Computed values

compound & system & theory & remark & vacuum level offset between the modified and unmodified surfaces (modified minus unmodified), referenced to the bulk-like region of the slab [eV] \\
\hline
Ge(111), with one H on each top Ge atom, after adsorbing 3.2 HCl per nm² & 1.25 nm² cell & HSE06//r²SCAN+rVV10 & a rebuilt layer, which a real surface needn't reach; r2SCAN+rVV10 missed its lab check on level shifts & 0.56 \\
H-capped 4H-SiC(0001) with 9.2 H per nm² swapped for Cl (one H on every top Si before exchange) & 0.98 nm² cell & RPBE//r²SCAN+rVV10 & a rebuilt layer, which a real surface needn't reach; on the hexagonally stacked one of this polytype's two terraces; r2SCAN+rVV10 missed its lab check on level shifts & 0.54 \\
initially clean m-ZrO$_{2}$(001) with 0.9 HCl/nm² adsorbed (rearranged structure) & 1.07 nm² cell & r²SCAN+rVV10 & - & -0.25 \\
a rearranged form of fluorinated α-Al2O3(1-102), with terminal F and bridging F, after adsorbing 1.6 HF per nm² & 1.22 nm² cell & r²SCAN+rVV10 & a rebuilt layer, which a real surface needn't reach & 0.67 \\
a rearranged form of amorphous InGaZnO4 with OH, after adsorbing 5.2 HCl per nm² & 1.16 nm² cell & HSE06//r²SCAN+rVV10 & a rebuilt layer, which a real surface needn't reach; one patch of a glass that a learned potential made & 1.18 \\
O adsorbed on clean GaAs(110), coverage 8.9 nm⁻² & 1.35 nm² cell & HSE06//r²SCAN+rVV10 & a rebuilt layer, which a real surface needn't reach; r2SCAN+rVV10 missed its lab check on level shifts & 0.14 \\
initially bare tetragonal SrTiO3(001), SrO-ended, after adsorbing 7.4 HCl per nm² & 1.21 nm² cell & rev-vdW-DF2//r²SCAN+rVV10 & a rebuilt layer, which a real surface needn't reach & 2.77 \\
rutile-type GeO$_{2}$(110) slab with 0.9 HF per nm² adsorbed on its originally bare surface & 1.07 nm² cell & RPBE//r²SCAN+rVV10 & sensitive to the slab's thickness & -0.08 \\
(0001)-oriented α-quartz SiO$_{2}$ taken from a bare surface of siloxane bridges to a loading of 7.0 adsorbed HCl per nm² & 1.44 nm² cell & rev-vdW-DF2//r²SCAN+rVV10 & a rebuilt layer, which a real surface needn't reach & -0.45 \\
reconstructed clean β-Ga$_{2}$O$_{3}$(010) surface after adsorption of 10.2 HCl molecules per nm² & 1.37 nm² cell & rev-vdW-DF2//r²SCAN+rVV10 & a rebuilt layer, which a real surface needn't reach & 0.22 \\
N adsorbed on clean InP(110), coverage 2.7 nm⁻² & 1.47 nm² cell & r²SCAN+rVV10 & a rebuilt layer, which a real surface needn't reach; this method missed its lab check on level shifts & -0.28 \\
GaN(0001) with 3 F per 4 outermost Ga atoms, after adsorbing 1.9 HF per nm² & 1.05 nm² cell & r²SCAN+rVV10 & a rebuilt layer, which a real surface needn't reach; the polar slab has an unscreened field & -0.75 \\
restructured clean β-Si$_{3}$N$_{4}$(0001) after N-to-Br exchange of 0.7 N nm⁻² at 3 Br per N removed & 1.50 nm² cell & RPBE//r²SCAN+rVV10 & a rebuilt layer, which a real surface needn't reach & 0.16 \\
initially bare Si(100), with buckled dimers (p(2×2)), after adsorbing 13.5 S per nm² & 1.18 nm² cell & r²SCAN+rVV10 & a rebuilt layer, which a real surface needn't reach; this method missed its lab check on level shifts & 0.28 \\
HBr-dosed m-HfO$_{2}$($\bar{1}$11), initially clean, at an uptake of 1.5 HBr nm⁻² & 1.31 nm² cell & rev-vdW-DF2//r²SCAN+rVV10 & - & 0.21 \\
hydroxylated MgO(111) with 6.6 of its 13.1 bridging OH groups per nm² replaced by Br & 0.92 nm² cell & HSE06//r²SCAN+rVV10 & a rebuilt layer, which a real surface needn't reach & 4.54 \\
initially bare (110)-oriented rutile TiO$_{2}$ after replacement of 5.2 × 10¹⁴ O atoms/cm² with 2 Br per atom removed & 1.15 nm² cell & RPBE//r²SCAN+rVV10 & a rebuilt layer, which a real surface needn't reach; sensitive to the slab's thickness & 0.95 \\
initially bare α-MoO3(010), after replacing 1.5 O per nm² by S & 1.29 nm² cell & RPBE//r²SCAN+rVV10 & the slab may be too thin & -0.32 \\
hexagonal La$_{2}$O$_{3}$ (0001), bare before modification, with 5.8 O/nm² substituted by 2 Cl each & 1.20 nm² cell & rev-vdW-DF2//r²SCAN+rVV10 & a rebuilt layer, which a real surface needn't reach & 1.12 \\
diamond(100)-(2×1):H (one H on each dimer atom) with 4.0 HF/nm² adsorbed & 1.01 nm² cell & RPBE//r²SCAN+rVV10 & a rebuilt layer, which a real surface needn't reach; r2SCAN+rVV10 missed its lab check on level shifts & 0.81 \\